Rb5Ti4O6F9 (C2/c) / HSE06 / magnetic moment 0.0 μB/atom
Ac2NiPdIn (Amm2, No. 38) / r2SCAN / magnetic moment 0.0 μB/atom
Ga2Sb4O8S (P-421c, No. 114) / r2SCAN+rVV10 / magnetic moment 0.0 μB/atom
MnRu3Ga4 (R-3m, No. 166) / r2SCAN / magnetic moment 0.4 μB/atom